Simulation summary

Compound  Symmetry  Theory  Remark  Result  measured
AlB2-type HfB2  P6/mmm  DFT (PBEsol)  -  elastic constant C33 478.1 GPa; elastic constant C44 280.0 GPa; Poisson's ratio (Voigt–Reuss–Hill average) 0.134; polycrystalline longitudinal sound velocity 7.316 km s⁻¹; transverse wave speed cT in a polycrystalline solid 4.756 km s⁻¹; Debye temperature ΘD from the average sound velocity 727.3 K  Poisson's ratio = 0.12 (298 K), Debye temperature = 499 K (calorimetric, low temperature, acoustic modes only convention, low-temperature heat capacity)
TiNb2C3  P-3m1, no. 164  SevenNet-0 (machine-learned potential)  -  formation enthalpy -0.7 eV/atom  -
CdZn3O4  Pm-3m, no. 221  DFT (PBE)  -  formation enthalpy -1.1 eV/atom  -
SnNi2Hf2Ge  P-4m2, no. 115  LAK  doubtful: it includes the strain energy of another functional's geometry  HfNiSn–HfNiGe mixing energy (F-43m endmembers as reference) 31.23 meV per atom  -